Computed values

PtPd4Ni4 [I4/mmm] by PET-OMat-S (machine-learned potential) => stiffness matrix element C44 96.11 GPa, ν<sub>VRH</sub> 0.345, polycrystalline longitudinal sound velocity 4.767 km s⁻¹, polycrystalline shear wave velocity 2.320 km s⁻¹, Debye temperature Θ<sub>D</sub> from the average sound velocity 326.0 K
Al2 Ba1 O8 Ti2 [P-3] by rigid-ion Morse (force field) => stiffness matrix element C44 24.72 GPa, ν<sub>VRH</sub> 0.298, polycrystalline longitudinal sound velocity 5.679 km s⁻¹, polycrystalline shear wave velocity 3.046 km s⁻¹, Debye temperature Θ<sub>D</sub> from the average sound velocity 401.8 K